Computed values

HSE06+BSE run on BSiSbN4 in R3 finished: binding energy E_bind of the lowest momentum-direct exciton = 0.883 eV, lowest bright exciton energy = 3.407 eV, RI at 589 nm (incl. excitons) = 2.094